amorphous InGaZnO4 with a low mass density of 4.75 g cm⁻³, O atom (bonded to 1 In and 2 Ga at 1.86 to 2.23 Å), defect-free, melt-quenched sample 2 by r2SCAN (remark: such values missed their lab check; a learned potential made the glass) -> nuclear quadrupole coupling constant C_Q of ¹⁷O 4.12 MHz, asymmetry parameter η of the electric field gradient tensor 0.13